Computed values

At the hybrid DFT (HSE06) level, ordered TiTa0.5Nb1.5 (No. 156) shows a DOS within ~0.2 eV of E_F of 1.092 states/eV per atom.

At the DFT (r2SCAN) level, MgLaCu2 (No. 225) (+1.2% biaxial strain parallel to (111)) shows a DOS within ~0.2 eV of E_F of 0.737 states/eV per atom, a mean Fermi speed of 4.283 10⁵ m/s and a mean in-plane stress (negative in compression) of 0.306 GPa.

According to r²SCAN+D3(BJ), CdLa3O (Pm-3m) (+2% uniaxial strain along [110], other dimensions held) (remark: doubtful) has a DOS within ~0.2 eV of E_F of 0.624 states/eV per atom.

At the hybrid DFT (HSE06) level, HfTaB4 (No. 191) shows a DOS within ~0.2 eV of E_F of 0.177 states/eV per atom.

At the r²SCAN+D3(BJ) level, Zr3TiP2S4 (Pm) shows a DOS within ~0.2 eV of E_F of 0.430 states/eV per atom.

At the BLYP level, Nb3Au2 (No. 139) (uniaxial ε_[100] = +3%, ε_⊥ = 0) shows a DOS within ~0.2 eV of E_F of 0.766 states/eV per atom, a strain energy per atom of 11.22 meV atom⁻¹ and a uniaxial tensile stress (negative in compression) of 5.979 GPa.

At the OFR2 level, Nb2WSi6 (C222) (on the lattice of V2WSi6) shows a DOS within ~0.2 eV of E_F of 0.300 states/eV per atom.

At the optPBE-vdW level, infinite-layer SrCuO2 (P4/mmm) (+1.6% biaxial strain in the (001) plane) shows a DOS within ~0.2 eV of E_F of 0.201 states/eV per atom, a mean Fermi speed of 6.234 10⁵ m/s, a strain energy per atom of 6.542 meV atom⁻¹ and a mean in-plane stress (negative in compression) of 4.848 GPa.